First-principles data

## Ca<sub>2</sub>ZnO<sub>2</sub>Cl<sub>2</sub> (space group #139)
r²SCAN+rVV10 results
density: 3.66 g/cm^3
cohesive energy: 4.64 eV/atom

## tetrachlorogermane (space group #14)
vdW-DF-cx results
density: 2.25 g/cm^3
energy relative to competing phases: -302 meV/atom

## ThRuIn (space group #62)
r²SCAN results
density: 11.00 g/cm^3
energy relative to competing phases: 32 meV/atom
cohesive energy: 5.43 eV/atom
total density of states (TDOS) at E<sub>F</sub>: 0.50 per eV per atom

## thallium(I) hexafluoroantimonate (space group #148)
r²SCAN results
density: 5.66 g/cm^3
energy relative to competing phases: -169 meV/atom
cohesive energy: 3.71 eV/atom

## PrMgGe (space group #129)
r²SCAN results
density: 5.46 g/cm^3
total density of states (TDOS) at E<sub>F</sub>: 0.371 per eV per atom

## WO3 (space group P21/c)
r²SCAN results
density: 7.25 g/cm^3
cohesive energy: 6.44 eV/atom
lab value: WO3 (triclinic, P-1): density = 7.16 g/cm³, cohesive energy = 6.3084 eV per atom (0 K)

## Li2CN2 (space group I4/mmm)
r²SCAN results
density: 1.54 g/cm^3
energy relative to competing phases: -366 meV/atom
cohesive energy: 4.83 eV/atom
lab value: density = 1.51 g/cm³ (tetragonal)

## Ti<sub>16</sub>N<sub>15</sub> (space group #123)
r²SCAN results
density: 5.35 g/cm^3
energy relative to competing phases: 6 meV/atom
cohesive energy: 6.64 eV/atom
total density of states (TDOS) at E<sub>F</sub>: 0.43 per eV per atom

## disodium molybdate (space group #122)
r²SCAN results
density: 2.92 g/cm^3
energy relative to competing phases: 45 meV/atom
cohesive energy: 4.93 eV/atom
lab value: Na2MoO4 (cubic, H1_1 type, Fd-3m): density = 3.6 g/cm³

## CaCoSi (space group #129)
PBE results
density: 3.73 g/cm^3
energy relative to competing phases: -9 meV/atom
cohesive energy: 4.36 eV/atom
total density of states (TDOS) at E<sub>F</sub>: 0.61 per eV per atom

## Rb2Si3B2O10 (space group Cc)
r²SCAN results
density: 3.25 g/cm^3
energy relative to competing phases: 20 meV/atom
cohesive energy: 6.10 eV/atom

## AcPd<sub>2</sub> (space group #139)
r²SCAN results
density: 10.57 g/cm^3
energy relative to competing phases: 19 meV/atom
cohesive energy: 4.73 eV/atom
total density of states (TDOS) at E<sub>F</sub>: 0.25 per eV per atom

## Heusler Co<sub>2</sub>TaSn
r²SCAN results
density: 11.93 g/cm^3
cohesive energy: 5.27 eV/atom
total density of states (TDOS) at E<sub>F</sub>: 0.249 per eV per atom

## Ba2PdF6 (space group Cmce)
r²SCAN+rVV10 results
density: 5.68 g/cm^3
energy relative to competing phases: -4 meV/atom
cohesive energy: 4.88 eV/atom

## LiCu<sub>3</sub>Ge<sub>2</sub>O<sub>6</sub> (space group #12)
r²SCAN results
density: 5.86 g/cm^3
cohesive energy: 4.61 eV/atom

## NaBrO3 (space group P213)
r²SCAN results
density: 3.38 g/cm^3
energy relative to competing phases: 127 meV/atom
cohesive energy: 2.80 eV/atom
lab value: density = 3.339 g/cm³ (cubic, single crystal, 298 K)

## LaCuOSe (space group P4/nmm)
r²SCAN+rVV10 results
density: 6.92 g/cm^3
energy relative to competing phases: -48 meV/atom
cohesive energy: 5.72 eV/atom

## CaLu<sub>2</sub>O<sub>4</sub> (space group #63)
r²SCAN results
density: 8.08 g/cm^3
energy relative to competing phases: 44 meV/atom
cohesive energy: 6.79 eV/atom
lab value: CaLu2O4 (CaFe2O4 type, Pnma): density = 8.09 g/cm³ (single crystal, X-ray diffraction)

## platinum monoboride (space group #164)
PBE results
density: 13.32 g/cm^3
energy relative to competing phases: 181 meV/atom
cohesive energy: 5.90 eV/atom
total density of states (TDOS) at E<sub>F</sub>: 0.29 per eV per atom
lab value: PtB (hexagonal, P63/mmc): density = 17.25 g/cm³ (theoretical density from lattice)

## Th<sub>3</sub>ZrO<sub>8</sub> (space group #221)
r²SCAN results
density: 9.23 g/cm^3
energy relative to competing phases: 87 meV/atom
cohesive energy: 7.85 eV/atom

## LiHg4Po5 (space group I-4)
r²SCAN+rVV10 results
density: 8.48 g/cm^3
cohesive energy: 1.79 eV/atom
total density of states (TDOS) at E<sub>F</sub>: 0.377 per eV per atom

## metallic silver (space group #225)
r²SCAN results
density: 10.36 g/cm^3
energy relative to competing phases: 2 meV/atom
cohesive energy: 2.87 eV/atom
total density of states (TDOS) at E<sub>F</sub>: 0.26 per eV per atom
lab value: density = 10.5 g/cm³ (bulk), cohesive energy = 284.6 kJ/mol (fcc)

## tetragonal barium tin tetrafluoride
r²SCAN+rVV10 results
density: 5.49 g/cm^3
cohesive energy: 4.93 eV/atom
lab value: density = 5.15 g/cm³ (tetragonal, X-ray density)

## NaAlTi2O6 (space group R-3)
r²SCAN results
density: 3.79 g/cm^3
energy relative to competing phases: 47 meV/atom
cohesive energy: 6.21 eV/atom